Calculated properties

[DFT (r2SCAN)] Ti₂VIr₃ [Pmmm, no. 47]: magnetisation = 0.11 T, spin polarisation at Fermi level = -2 %